First-principles data

[PET-OMAD-S (machine-learned potential)] YScAlN3 (P3m1), +2.4% uniaxial strain along [1-100]: lowest q = 0 optical phonon frequency ν_opt (minus sign if imaginary) = 132.1 1/cm
[DFT (PBEsol)] V2Se5 (I4/mmm), under 4 GPa: V/N = 30 Å3/atom
[DFT-LDA] Nb2CSi (R-3m): V/N = 14 Å3/atom
[PET-OMat-S+D3(BJ) (machine-learned potential)] B3Sb2As (Imm2): V/N = 16 Å3/atom
[DFT (PBEsol)] YRh2Ge2 (I4/mmm): ρλ product along [001] = 10.84 10⁻¹⁶ Ω m²
[MACE-MPA-0 (machine-learned potential)] silver cobalt oxide (P4/mmm) (remark: not the ground state; doubtful: it relaxed to a cell whose proportions differ from the given one's by over 8%; without LO-TO splitting): ω_max(Γ) = 447 1/cm
[PBEsol+SOC] Zr3Mo3Si2 (R32), (0001)-plane biaxial strain: +2%: density of states N(E) averaged over approximately E_F ± 0.2 eV = 1.019 states/eV per atom
[vdW-DF-C09] scandium tantalate (Pc), under 3 GPa: V/N = 10 Å3/atom